Calculated properties

[RPBE] selenium diffusion in the Rh lattice (remark: the same calculation in r2SCAN missed its lab check): relative energy of substitutional Se, referenced to the most stable Se state there = 0.00 eV, energy of substitutional Se paired with an Rh-site vacancy, relative to the lowest-energy Se state there = 1.15 eV